HSE06 gives Hg on Hf's site in monoclinic HfO2 in P21/c (charge -1, spin 1/2, about C1 symmetry, nucleus: Hf with 7 O at 2.01 to 2.32 Å, 4.65 Å from the atom with the most spin) an atomic spin population (Voronoi partitioning) of 0.002 electrons, a l = 1 component of the spin population in the atom's PAW sphere of 0.001 electrons and a N_d↑ − N_d↓ in the atom's PAW sphere of 0.002 electrons.